First-principles data

(112̄0) InN₂SbTi₄ surface (P6̄m2), thickness t = 6.3 Å / r2SCAN / average distance from each atom to its closest neighbor 2.216 Å / vertical distance between the film's topmost and bottommost nuclei 5.746 Å / shortest interatomic distance 1.951 Å
(010) Ag₂O₂Pd surface (Immm), thickness t = 6.7 Å / r2SCAN / average distance from each atom to its closest neighbor 2.135 Å / vertical distance between the film's topmost and bottommost nuclei 4.620 Å / shortest interatomic distance 2.033 Å
(100) GaMgPd₂Sr surface (I4̄m2), thickness t = 4.2 Å / r2SCAN / average distance from each atom to its closest neighbor 2.613 Å / vertical distance between the film's topmost and bottommost nuclei 3.209 Å / shortest interatomic distance 2.438 Å
(110) Al₂CoIr surface (P4/mmm), thickness t = 8.3 Å / r2SCAN / average distance from each atom to its closest neighbor 2.482 Å / vertical distance between the film's topmost and bottommost nuclei 6.521 Å / shortest interatomic distance 2.412 Å
(101̄0) Se₃Sn₂Sr surface (P3̄m1), thickness t = 14.8 Å / PBEsol / average distance from each atom to its closest neighbor 2.834 Å / vertical distance between the film's topmost and bottommost nuclei 13.53 Å / shortest interatomic distance 2.606 Å
(010) PbSSnTe surface (Cm), thickness t = 6.4 Å / HSE06 / average distance from each atom to its closest neighbor 2.710 Å / vertical distance between the film's topmost and bottommost nuclei 4.495 Å / shortest interatomic distance 2.374 Å
(112̄0) GeNi₃Si surface (P6̄m2), thickness t = 5.7 Å / r2SCAN / average distance from each atom to its closest neighbor 2.321 Å / vertical distance between the film's topmost and bottommost nuclei 3.993 Å / shortest interatomic distance 2.175 Å
(100) Ge₂La₃Ni₂ surface (Immm), thickness t = 10.6 Å / r2SCAN / average distance from each atom to its closest neighbor 2.635 Å / vertical distance between the film's topmost and bottommost nuclei 8.704 Å / shortest interatomic distance 2.271 Å
(010) C₄HfMoTa₂ surface (C2/m), thickness t = 4.7 Å / r2SCAN / average distance from each atom to its closest neighbor 2.147 Å / vertical distance between the film's topmost and bottommost nuclei 3.206 Å / shortest interatomic distance 2.084 Å
(0001) CoCu₂Ni₂ surface (P3̄m1), thickness t = 10.2 Å / r2SCAN / average distance from each atom to its closest neighbor 2.464 Å / vertical distance between the film's topmost and bottommost nuclei 8.099 Å / shortest interatomic distance 2.454 Å
Ag₂In, thin film exposing the (001) face, film thickness ca. 12 Å, {0001} surface in the underlying hexagonal setting, Ga substitution at the outermost In positions / PBEsol / average distance from each atom to its closest neighbor 2.877 Å / thickness between the outermost atoms 9.558 Å / nearest-neighbour separation between a substitutional atom and the host film 2.865 Å
(100) PdTe₅ surface (P2/m), thickness t = 20.3 Å / r2SCAN / average distance from each atom to its closest neighbor 2.762 Å / vertical distance between the film's topmost and bottommost nuclei 18.87 Å / shortest interatomic distance 2.657 Å
(100) AsMnO₈Y₂ surface (I4̄m2), thickness t = 10.6 Å / HSE06 / average distance from each atom to its closest neighbor 1.776 Å / vertical distance between the film's topmost and bottommost nuclei 9.615 Å / shortest interatomic distance 1.615 Å
(001) AsSc₂ surface (P4/nmm), thickness t = 14.8 Å / r2SCAN / average distance from each atom to its closest neighbor 2.804 Å / vertical distance between the film's topmost and bottommost nuclei 12.47 Å / shortest interatomic distance 2.748 Å
(101̄0) Co₂CuTi₃ surface (P3̄m1), thickness t = 14.5 Å / PBEsol / average distance from each atom to its closest neighbor 2.423 Å / vertical distance between the film's topmost and bottommost nuclei 13.00 Å / shortest interatomic distance 2.193 Å
(112̄0) 15R-SZn surface, thickness t = 3.8 Å / r2SCAN / average distance from each atom to its closest neighbor 2.242 Å / vertical distance between the film's topmost and bottommost nuclei 2.209 Å / shortest interatomic distance 2.240 Å
Hf2ZrRhAu2Al3 (Amm2), (010) surface, 11.6 Å film / r2SCAN / average distance from each atom to its closest neighbor 2.603 Å / vertical distance between the film's topmost and bottommost nuclei 10.13 Å / shortest interatomic distance 2.499 Å
Mg3RhCu2, (110) film, about 9 Å thick, with Zn for the outermost Mg / PBEsol / average distance from each atom to its closest neighbor 2.529 Å / thickness between the outermost atoms 6.648 Å / nearest-neighbour separation between a substitutional atom and the host film 2.425 Å
(010) CdCu₂GeSeTe₃ surface (Cm), thickness t = 12.8 Å / HSE06 / average distance from each atom to its closest neighbor 2.494 Å / vertical distance between the film's topmost and bottommost nuclei 13.23 Å / shortest interatomic distance 2.289 Å
(010) Bi₂Cl₂MgMnS₄ surface (C2/m), thickness t = 5.7 Å / HSE06 (remark: not the ground state) / average distance from each atom to its closest neighbor 2.480 Å / vertical distance between the film's topmost and bottommost nuclei 3.959 Å / shortest interatomic distance 2.400 Å
Ag₄Mg₅Pd, thin film exposing the (101) face, ~13 Å slab cut parallel to {510} of the cubic parent structure, with Cu occupying the outermost Ag sites / PBEsol / average distance from each atom to its closest neighbor 2.746 Å / thickness between the outermost atoms 11.76 Å / nearest-neighbour separation between a substitutional atom and the host film 2.568 Å
(010) CoFe₃Ni₆ surface (P2₁/m), thickness t = 6.0 Å / r2SCAN / average distance from each atom to its closest neighbor 2.425 Å / vertical distance between the film's topmost and bottommost nuclei 4.111 Å / shortest interatomic distance 2.400 Å
(112̄0) CuGaSr₂ surface (R3m), thickness t = 8.7 Å / r2SCAN / average distance from each atom to its closest neighbor 2.777 Å / vertical distance between the film's topmost and bottommost nuclei 6.502 Å / shortest interatomic distance 2.419 Å
(111) BRh₆Ti₂ surface (Fm3̄m), thickness t = 18.0 Å / r2SCAN / average distance from each atom to its closest neighbor 2.171 Å / vertical distance between the film's topmost and bottommost nuclei 15.79 Å / shortest interatomic distance 2.002 Å
(010) S₂SeSn₆Te₃ surface (C2/m), thickness t = 12.9 Å / r2SCAN / average distance from each atom to its closest neighbor 2.764 Å / vertical distance between the film's topmost and bottommost nuclei 11.37 Å / shortest interatomic distance 2.657 Å
(001) CaCrO₃ surface (Pnma), thickness t = 10.5 Å / r2SCAN (remark: not the ground state) / average distance from each atom to its closest neighbor 1.929 Å / vertical distance between the film's topmost and bottommost nuclei 9.855 Å / shortest interatomic distance 1.688 Å
(101̄1) Ag₄In surface (R3̄m), thickness t = 7.7 Å / r2SCAN / average distance from each atom to its closest neighbor 2.831 Å / vertical distance between the film's topmost and bottommost nuclei 6.296 Å / shortest interatomic distance 2.815 Å
(100) NiPtRhW surface (I4̄m2), thickness t = 3.8 Å / r2SCAN / average distance from each atom to its closest neighbor 2.495 Å / vertical distance between the film's topmost and bottommost nuclei 2.129 Å / shortest interatomic distance 2.440 Å
(110) Cu₄NiRh surface (P4/mmm), thickness t = 7.3 Å / PBEsol / average distance from each atom to its closest neighbor 2.457 Å / vertical distance between the film's topmost and bottommost nuclei 5.529 Å / shortest interatomic distance 2.389 Å
YZrP2 (R-3m), (10-10) surface, 5.5 Å film / r2SCAN / average distance from each atom to its closest neighbor 2.606 Å / vertical distance between the film's topmost and bottommost nuclei 5.297 Å / shortest interatomic distance 2.527 Å
(010) Mg₂RaS₃ surface (Immm), thickness t = 13.0 Å / HSE06 / average distance from each atom to its closest neighbor 2.605 Å / vertical distance between the film's topmost and bottommost nuclei 10.73 Å / shortest interatomic distance 2.412 Å
(010) GeIr₆Zn₅ surface (Cmmm), thickness t = 12.7 Å / r2SCAN / average distance from each atom to its closest neighbor 2.557 Å / vertical distance between the film's topmost and bottommost nuclei 11.07 Å / shortest interatomic distance 2.499 Å